{"formula": "BiSbTe3", "sg": "No. 160", "case": "freestanding sheet, 1L", "xc": "PET-MAD-S 1.6+D3(BJ) (machine-learned potential)", "cleavage energy [J/m²]": 0.3}
{"formula": "1T-SnSe2", "case": "freestanding sheet, 1L", "xc": "PBE+D3(BJ)", "cleavage energy [J/m²]": 0.4}
{"formula": "BiSbSeTe2", "sg": "No. 160", "case": "freestanding sheet, thickness of 3 layers", "xc": "SevenNet-l3i5+D3(BJ) (machine-learned potential)", "cleavage energy [J/m²]": 0.4}
{"formula": "MoSSe", "sg": "Imm2", "case": "sheet, 2 layers", "xc": "PBE+D3(BJ)", "cleavage energy [J/m²]": 0.6}
{"formula": "MoTaS4", "sg": "No. 6", "case": "freestanding sheet, thickness of 2 layers", "xc": "optB88-vdW", "cleavage energy [J/m²]": 0.5}
{"formula": "CdCl2-type NiI2", "sg": "R-3m", "case": "sheet, 1 layer", "xc": "PBE+D3(BJ)", "remark": "not the ground state", "cleavage energy [J/m²]": 0.3}
{"formula": "TiSeTe", "sg": "No. 156", "case": "freestanding sheet, thickness of 5 layers", "xc": "rev-vdW-DF2", "cleavage energy [J/m²]": 0.4}
{"formula": "GeBiSbS4", "sg": "No. 160", "case": "freestanding sheet, 1L", "xc": "rev-vdW-DF2", "cleavage energy [J/m²]": 0.3}
{"formula": "SbGaSe2Te", "sg": "No. 160", "case": "freestanding sheet, thickness of 3 layers", "xc": "LDA", "remark": "doubtful: it includes the strain energy of another functional's geometry", "cleavage energy [J/m²]": 0.3}
{"formula": "2H-WTe2", "sg": "No. 194", "case": "freestanding sheet, 1L", "xc": "LDA", "cleavage energy [J/m²]": 0.2}
{"formula": "ordered Zr0.5Ti0.5Se2", "sg": "No. 10", "case": "freestanding sheet, 1L", "xc": "LDA", "cleavage energy [J/m²]": 0.3}
{"formula": "brucite (MgH2O2)", "case": "freestanding sheet, thickness of 3 layers", "xc": "PBE+D3(BJ)", "cleavage energy [J/m²]": 0.6}